Simulation summary

Q: What does hybrid DFT (HSE06) give for interstitial F in amorphous InGaZnO4 (at a site where it rests at charge -1 as a fluoride ion, with F bonded to Ga at 2.02 Å, In at 2.22 Å, Zn at 2.29 Å, Fermi level at the conduction band minimum, against ½F2) (remark: a learned potential made the glass; not checked against measurements; one site in one model)?
A: The formation energy (charge -1) is -2.71 eV.